Computed values

rev-vdW-DF2 predicts that H2O* + Cl* → HCl* + OH* on Cu(111) (remark: this method missed its lab check) has an E_act vs. separately adsorbed reactants of 1.14 eV.
r2SCAN+rVV10//rev-vdW-DF2 gives the elementary step *RuCl4 + *AlH2 → *AlH2Cl + *RuCl3 on the Ru(0001) surface (remark: the same calculation in rev-vdW-DF2 missed its lab check; further bonds break past the saddle) an E_act vs. separately adsorbed reactants of 0.45 eV.
optB88-vdW//rev-vdW-DF2 predicts that the reaction IrCl(CO)3* + AlI3* → Ir(CO)3* + AlClI3* on Al/Ir-terminated IrAl(110) (remark: the same calculation in rev-vdW-DF2 missed its lab check; the barrier may be far too high, as the path may not begin at the reactant's lowest pose; only an estimate, as no saddle converged) has an E_act vs. separately adsorbed reactants of 0.68 eV.
rev-vdW-DF2 predicts that the reaction RhCp(CO)2* + O* → Rh(cyclo[CCHCHCHCH])(CO)2* + OH* on Rh(111) precovered with 5.1 O per nm² (1.57 nm² cell) (remark: this method missed its lab check on clean surfaces' barriers) has an E_act vs. separately adsorbed reactants of 1.72 eV.